First-principles data

With PBEsol, we obtain for the band of the rock of SiH2 bonded to two Si (mixed with the wag of H bonded to two Si; motion of the slab's own bonds; one mode per cell) at the reacting site after the step Si2H6(g) → Si2H5* + H* (at the two atoms of one dimer (bare Si and bare Si)) on clean 2×1-reconstructed Si(001) surface (computational cell 2.4 nm² in area) (remark: not checked against measurements; the product may have lower forms) an integrated IR absorption intensity per cell, polarised along the surface normal of 1.7 km/mol.

With PBEsol, we obtain for the band of the O-H stretch of weakly hydrogen-bonded OH bonded to Si (2 modes per cell) at the reacting site before the step O-H* + SiMe2(NMe2)2 → O-SiMe2(NMe2)* + HNMe2 on α-cristobalite SiO2(101) with 4.9 single silanols per nm² (1.6 nm² cell) (remark: not checked against measurements; rough, from few k-points) an IR intensity per cell summed over both in-plane directions of 1100 km/mol.